First-principles data

Q: What does transition-state theory on HSE06-D3(BJ)//r²SCAN+rVV10 give for the reaction O-H* + HfCpCl3 → O-HfCl3* + CpH (HfCpCl3 = trichloro(cyclopentadienyl)hafnium) on β-Si3N4(0001) with 6.0 OH and 6.0 NH per nm² (1.50 nm² cell, gas at 10 Pa) (remark: r2SCAN+rVV10 missed its lab check on sticking probabilities; includes a surface proton's move; the slab has a lower form; with estimated vibrations)?
A: The log10 of the rate constant of the reaction from the adsorbed state in s⁻¹ (250 °C) is -3.5.

Task: estimate the transition-state theory on rev-vdW-DF2//r²SCAN+rVV10 result for the reaction [C2H3O2]* + Ru(EtCp)(NC4H4) → EtCp* + [C2H3O2]Ru(NC4H4)* (Ru(EtCp)(NC4H4) = (ethylcyclopentadienyl)(pyrrolyl)ruthenium) at a full inhibitor layer of acetic acid (bound by AcOH → C2H3O2* + ½ H2; 7.6 per nm²), less one molecule per cell, on bare Ru(0001) (1.57 nm² cell, gas at 10 Pa) (remark: not checked against measurements; from a constrained structure, not a true saddle; with estimated vibrations).
Answer: log10 of the rate constant of the reaction from the adsorbed state in s⁻¹ (250 °C) -36.0

Q: What does transition-state theory on rev-vdW-DF2//r²SCAN+rVV10 give for the reaction HfCl4 → HfCl3* + Cl* at a full inhibitor layer of aniline (bound by aniline + OH* → C6H6N* + H2O; 3.6 per nm²), less one molecule per cell, on wurtzite CoO(0001) with 5.7 bridging OH per nm² (a model of cobalt's native oxide) (1.40 nm² cell, gas at 10 Pa) (remark: not checked against measurements; this method nearly closes the oxide's gap; with estimated vibrations)?
A: The log10 of the rate constant of the reaction from the adsorbed state in s⁻¹ (250 °C) is 11.3.

Task: estimate the transition-state theory on HSE06-D3(BJ)//r²SCAN+rVV10 result for the reaction aniline → NHPh* + H* (by N-H scission) on (-111) facet of monoclinic HfO2 bearing 2.3 terminal and 2.3 bridging hydroxyl (OH) groups per square nanometer (surface cell area 1.31 nm², p = 10 Pa) (remark: r2SCAN+rVV10 missed its lab check on sticking probabilities; the adsorbed and transition states count from slightly different forms of the surface; the reference surface relaxed to a lower form; the surface rearranged as it relaxed; with estimated vibrations).
Answer: log10 of the rate constant of the reaction from the adsorbed state in s⁻¹ (250 °C) 5.5

Q: What does transition-state theory on optB88-vdW//r²SCAN+rVV10 give for the reaction Mo(NtBu)2(NMe2)2 → Mo(NtBu)(NMe2)2* + NtBu* (Mo(NtBu)2(NMe2)2 = bis(tert-butylimido)bis(dimethylamido)molybdenum) at a full inhibitor layer of 3-hexyne (bound by hexyne → C6H9* + ½ H2; 3.3 per nm²), less one molecule per cell, on clean Mo(110) surface (surface cell area 1.54 nm², p = 10 Pa) (remark: not checked against measurements; a higher saddle may lie on the way; from a constrained structure, not a true saddle; the inhibitors move aside, over an unknown barrier; with estimated vibrations)?
A: The log10 of the rate constant of the reaction from the adsorbed state in s⁻¹ (250 °C) is -22.8.

Q: What does transition-state theory on optB88-vdW//r²SCAN+rVV10 give for the reaction RuCp2 → C10H9Ru* + H* (by C-H scission, with the H going to the surface's N; RuCp2 = bis(cyclopentadienyl)ruthenium) at a full inhibitor layer of butanethiol (bound by BuSH → C4H9S* + ½ H2; 5.6 per nm²) on pristine TiN(100) (surface cell area 1.78 nm², p = 10 Pa) (remark: not checked against measurements; from a constrained structure, not a true saddle; the inhibitors move aside, over an unknown barrier; the reference layer relaxed to a lower form; with estimated vibrations)?
A: The log10 of the rate constant of the reaction from the adsorbed state in s⁻¹ (250 °C) is -50.5.

Q: What does transition-state theory on ωB97M-V//r²SCAN+rVV10 give for the reaction Hf(NMe2)4 → Hf(NMe2)3* + NMe2* (Hf(NMe2)4 = tetrakis(dimethylamido)hafnium) at a full inhibitor layer of (dimethylamino)trimethylsilane (bound by SiMe3(NMe2) → SiC4H12N* + CH3*; 0.9 per nm²) on adsorbate-free amorphous Al2O3 (surface cell area 1.11 nm², p = 10 Pa) (remark: not checked against measurements; an unconfirmed saddle; one patch of a glass that a learned potential made; with estimated vibrations)?
A: The log10 of the rate constant of the reaction from the adsorbed state in s⁻¹ (250 °C) is -3.2.

Q: What does transition-state theory on ωB97M-V//r²SCAN+rVV10 give for the reaction BuCHCH2 → C6H12(CH3)* (in which the surface's Si-C bond parts, with what it took from the surface in brackets; BuCHCH2 = 1-hexene) on SiOCH model surface of methylated a-SiO2 (2.8 Si-CH3/nm², 1.4 OH/nm²) (surface cell area 1.45 nm², p = 10 Pa) (remark: r2SCAN+rVV10 missed its lab check on sticking probabilities; one patch of a glass that a learned potential made; the slab may have a lower form; with estimated vibrations)?
A: The log10 of the rate constant of the reaction from the adsorbed state in s⁻¹ (250 °C) is -24.7.